Calculated properties

| formula | symmetry | case | method | remark | result |
|---|---|---|---|---|---|
| BaMg<sub>3</sub>Zn<sub>2</sub> | P6/mmm | - | DFT-r2SCAN | - | modulus of rigidity (G) 18 GPa; tensile modulus 45 GPa |
| Cu<sub>6</sub>TiO<sub>8</sub> | I422 | - | r2SCAN+U | - | bulk modulus K 150 GPa |
| Sr<sub>2</sub>Rh<sub>4</sub>PtB<sub>4</sub> | Fmmm | - | DFT-r2SCAN | - | mass per unit volume 8.66 g/cm³; formation energy ΔE<sub>cp</sub> relative to the most competing phases -19 meV/atom; E<sub>coh</sub> 5.73 eV per atom; Fermi-level density of states 0.09 per eV per atom |
| YSc4Zr | Amm2 | - | DFT-PBEsol | - | bulk modulus K 59 GPa |
| SnAgLa3S7 | P6_3, No. 173 | - | derived from AMSET without the carriers' screening of phonons (r2SCAN's bands fitted to HSE06's, with spin-orbit coupling), and from the phonons' Boltzmann equation (r2SCAN+rVV10) | - | peak n-type ZT at 900 K with the lattice thermal conductivity scaled from 300 K 0.406 |
| stibnite Sb<sub>2</sub>S<sub>3</sub> | - | - | r2SCAN+rVV10 | - | E<sub>b</sub> (indirect exciton, incl. ionic screening) 0.0029 eV; lowest exciton binding energy including phonon screening 0.00292 eV; radius of the lowest excitonic state with phonon screening 45.7 Å; phonon energy ħω below which 90% of the lattice screening arises 38 meV; relative reduction in binding energy of the lowest exciton (direct or indirect) due to ionic screening 92 % |
| BaDy<sub>2</sub>CoO<sub>5</sub> | Immm | - | r2SCAN+U | - | modulus of rigidity (G) 72 GPa; tensile modulus 185 GPa |
| Nb<sub>5</sub>Te<sub>4</sub> | I4/m | - | DFT-r2SCAN | - | modulus of rigidity (G) 42 GPa; tensile modulus 107 GPa |
| Ca<sub>2</sub>IrO<sub>5</sub> | Pnma | - | DFT-r2SCAN | - | mass per unit volume 5.84 g/cm³; formation energy ΔE<sub>cp</sub> relative to the most competing phases 63 meV/atom; E<sub>coh</sub> 5.22 eV per atom |
| HgIn4P4S | R3m | (11-20) surface | DFT-r2SCAN | - | surface energy γ 0.62 J/m² |
| VSe<sub>2</sub> | P-6m2 | - | r2SCAN+rVV10 | - | mass per unit volume 5.63 g/cm³; formation energy ΔE<sub>cp</sub> relative to the most competing phases 6 meV/atom; E<sub>coh</sub> 4.30 eV per atom |
| BaTi<sub>6</sub>O<sub>13</sub> | P-1 | gap: HSE06, wavelength: 589, thickness: 500 | r2SCAN with independent particles and HSE06's gap, where absorption reaches 1 per μm | by direct transitions alone, 0.12 eV above the indirect gap | photon energy at which the absorption coefficient reaches 1 μm⁻¹ 4.47 eV |